First-principles data

With DFT (r2SCAN), we obtain for F₆Fr₂InK (#225) an energy above hull of 0.0 meV/atom, a density of 5.82 g/cm³ and a formation energy with spin-orbit coupling of -2.993 eV/atom.
Calculations on Mg4Ni (Ibam) with DFT (r2SCAN) yield an interband ε2 (3 eV) of 7.3 and an interband ε2 (5 eV) of 1.6.
With DFT (r2SCAN), we obtain for Mn2RhS4 (C2/m) a resistivity times mean free path along worst axis of 122 ×10⁻¹⁶ Ω m².
With r2SCAN+rVV10, we obtain for Y8AsP3Te3 (R-3m) a mean Bader basin volume (Y) of 18.8 Å³, a mean Bader basin volume (As) of 33.0 Å³, a mean Bader basin volume (P) of 32.3 Å³ and a mean Bader basin volume (Te) of 40.5 Å³.
With r2SCAN+U, we obtain for MnO₄S (#2) an effective density of valence states at 300 K of 1.3e+20 per cm³, a distance to the next valence band of its spin of 0.57 eV and a distance to the valence top of the other spin of 0.33 eV.
With hybrid DFT (HSE06), we obtain for C₂₂H₁₃IO₂ (#2) a calculated least direct gap of 3.57 eV, a calculated band gap with spin-orbit coupling of 3.51 eV and a calculated least direct gap with spin-orbit coupling of 3.56 eV.
Calculations on Al₄O₁₁Y₄ (#1) with r2SCAN shifted to the HSE06 gap yield a refractive index at 589 nm (at 27° from c) of 2.13, a refractive index at 589 nm (at 36° from b) of 2.20 and a refractive index at 589 nm (at 45° from a) of 2.31.
With DFT (r2SCAN), we obtain for Ca₂Ir₂Mg (#71) an interband ε2 (0.5 eV) of 28, an interband ε2 (0.75 eV) of 18, an interband ε2 (1 eV) of 13, an interband ε2 (1.25 eV) of 13, an interband ε2 (1.5 eV) of 15 and an interband ε2 (2 eV) of 13.
Calculations on Au₂Ca₅N₄ (#130) with r2SCAN shifted to the HSE06 gap yield a refractive index at 589 nm (across c) of 2.52 and a refractive index at 589 nm (along c) of 3.24.
With r2SCAN+rVV10, we obtain for Cl₃O₂Rb₈ (#12) a magnetisation of 0.021 T and a spin polarisation at Fermi level of 57 %.
Calculations on Rb2UZrO6 (Fm-3m) with r2SCAN shifted to the HSE06 gap yield a refractive index at long wavelengths of 2.06, an electronic permittivity of 4.26, a refractive index at 589 nm of 2.13, a Abbe number of 23, an onset of direct absorption at 1 per μm of 4.33 eV and a calculated onset above band gap of 0.56 eV.
Calculations on Ge₂MnO₆Zn (#14) with r2SCAN+U shifted to the HSE06 gap yield a refractive index at long wavelengths of 1.82, an electronic permittivity of 3.33, a refractive index at 589 nm of 1.86, a birefringence at long wavelengths of 0.031, a birefringence at 589 nm of 0.031 and a Abbe number of 33.